Computed values

Calculations on the reaction Sn-O-H* + ZrCl4 → Sn-O-ZrCl3* + HCl (next cycle's ligand exchange; following O-H* + SnCl4 → O-SnCl3* + HCl and then O-SnCl3* + H2O → O-SnCl2(OH)* + HCl and then O-SnCl2(OH)* + H2O → O-SnCl(OH)2* + HCl and then O-SnCl(OH)2* + H2O → O-Sn(OH)3* + HCl; the grafted Sn is bonded to one O and one OH of the surface) on hydroxylated α-cristobalite SiO2(101) (single silanols, 4.9 OH/nm²) (cell area 1.63 nm²) with r2SCAN+rVV10 (remark: this method missed its lab check on barriers; a lower path may exist; the starting surface has a lower form) yield a barrier height ΔE‡ referenced to the adsorbed reactant state of 1.05 eV, an E(TS) − E(separated reactants) of -0.76 eV, a backward activation energy from the adsorbed product complex of 0.01 eV and an overall barrier for reaction and desorption, taken as the largest uphill energy difference from any earlier to any later state of 1.46 eV.
Calculations on the reaction GeCl3* + H* → GeCl2* + HCl(g) (elimination from an adsorbed fragment; the group's Cl leaves with the other site's H) at neighbouring atoms of two dimers in one row (Ge-GeCl3 and Ge-H) on H-terminated Ge(001)-(2×1) except at the reaction site (2.56 nm² supercell) with HSE06-D3(BJ)//r2SCAN+rVV10 (remark: not checked against measurements) yield an activation energy of 2.20 eV.